Simulation summary

Formula, System, Functional, Remark, Result
the reaction HCHO* → HCO* + H* on Sc/Si-terminated ScSi(010) (axes c < a < b), -, RPBE//rev-vdW-DF2, not checked against measurements; the program warned about an electronic state, "energy change of the surface reaction, each species adsorbed on its own 0.31 eV"
aqueous cleavage of the Si-N bond of Si(NH2)2-NH in the ring Si(NH2)2NH(SiH2NH)2 (a cluster model of silicon nitride) by F⁻, "3 further explicit waters, etchant at 1 mol/L, associative path", ωB97M-V/SMD//B3LYP-D4, this method missed its lab check; ωB97M-V's Si-N barriers are far below those from measured etch rates, "gas-phase electronic component of the free-energy barrier at 25 °C -17.9 kJ/mol; solvation contribution to the Gibbs free energy of activation (implicit solvent, 25 °C) 15.9 kJ/mol; ZPE contribution to ΔG‡ at 25 °C 15.4 kJ/mol; thermal enthalpy contribution to the Gibbs free energy of activation at 25 °C -7.4 kJ/mol; entropy term (-TΔS) of the free energy barrier at 25 °C 72.5 kJ/mol"